First-principles data

orthorhombic MgZr₃Cu₂NiAl₂ in Amm2; PET-OMat-S (machine-learned potential); heat of formation: -0.37 eV atom⁻¹
SrMnGe in P4/nmm; AM05 (remark: doubtful: it includes the strain energy of another functional's geometry); heat of formation: -0.27 eV atom⁻¹
MoMnIrNi in Pmmm; DFT (PBEsol) (remark: doubtful); heat of formation: -0.15 eV atom⁻¹
orthorhombic InGa₂NAs₂ in Imm2; DFT (r2SCAN); heat of formation: -0.20 eV atom⁻¹
rhombohedral Sc₂O₃ in R3̄; DFT (r2SCAN); heat of formation: -3.78 eV atom⁻¹ [experimental value: Sc2O3 (Ia-3): formation enthalpy -455.6 kcal/mol, or -3.951 eV/atom (298 K)]
rhombohedral InBPSb in R3m; MACE-MPA-0+D3(BJ) (machine-learned potential); heat of formation: 0.13 eV atom⁻¹
triclinic ordered Li₂SiSe₀.₅S₂.₅ in P1; DFT (PBEsol); heat of formation: -1.05 eV atom⁻¹
orthorhombic NbPd in Pmma; SevenNet-0 (machine-learned potential); heat of formation: -0.27 eV atom⁻¹
orthorhombic HfTi₂Os₃Al₆ in Imm2; DFT (r2SCAN); heat of formation: -0.56 eV atom⁻¹
trigonal Ba₃PbSn₂O₉ in P3̄m1; DFT (r2SCAN); heat of formation: -2.27 eV atom⁻¹
tetragonal MgSc₂CSb in P4/mmm; optB86b-vdW; heat of formation: -0.68 eV atom⁻¹
triclinic ordered Sr₁.₅Ca₀.₅N₂H in P1; DFT (PBEsol); heat of formation: -0.65 eV atom⁻¹
rhombohedral MgAl₂O₄ in R3m; hybrid DFT (HSE06) (remark: doubtful: it includes the strain energy of another functional's geometry); heat of formation: -3.10 eV atom⁻¹ [experimental value: MgAl2O4 (spinel, Fd-3m): formation enthalpy -3.4053 eV/atom]
KScO2 in P4/nmm; DFT (r2SCAN); heat of formation: -2.97 eV atom⁻¹
orthorhombic ordered Cd₀.₇₅Zn₀.₂₅O in Cmmm; DFT (LDA); heat of formation: -1.32 eV atom⁻¹
trigonal MnNiPdO₆ in P312; rVV10; heat of formation: -1.03 eV atom⁻¹